- TaHfGe (Pnma), (210) facet: RPBE adsorption energy of H by RPBE -1.10 eV, adsorption energy of N by RPBE -2.29 eV, adsorption energy of H less that of N by RPBE 1.189 eV